Simulation summary

orthorhombic HgCd3S2Se2 (Pmm2, no. 25) by DFT (r2SCAN) → calculated energy band gap 0.73 eV
AlB2-type CrB2 (P6/mmm) by DFT-PBEsol → total magnetic moment per atom 0.19 μ_B/atom
monoclinic WV2S2Se4 (Cm, no. 8) by MS0 (remark: doubtful: it includes the strain energy of another functional's geometry) → enthalpy of formation -0.71 eV per atom
tetragonal MgCdZn2S4 (I-4, no. 82) by rev-vdW-DF2 → average volume per atom 21.9 Å3/atom
tetragonal AgSbSn (I4mm, no. 107) by DFT (r2SCAN) → ρλ product along [001] 14.66 10⁻¹⁶ Ω m²
hexagonal Ti6Al2As (P-62m, no. 189) by HSE12s → calculated energy band gap 0.00 eV
tetragonal Sr4Mn4Sn3Ge (I4mm, no. 107) by hybrid DFT (HSE06) (remark: not the ground state) → total magnetic moment per atom 1.62 μ_B/atom
rhombohedral NaLiTiTeO6 (R3, no. 146) by DFT-PBEsol → low-frequency dielectric constant 12.8
trigonal CsTiO6Br (P312, no. 149) by DFT-PBEsol (remark: doubtful) → low-frequency dielectric constant 12.3
MgCd3STe3 (Amm2), on the lattice of MgZn3STe3 by PET-OMat-S (machine-learned potential) → lowest zone-centre optic mode frequency (negative when imaginary) -32.53 cm^-1
TaF4 (I4/mmm), -3% biaxial strain in the (001) plane by r2SCAN+D3(BJ) → lowest zone-centre optic mode frequency (negative when imaginary) 115.8 cm^-1
rhombohedral K2RbBiF6 (R3, no. 146) by vdW-DF-cx → enthalpy of formation -2.92 eV per atom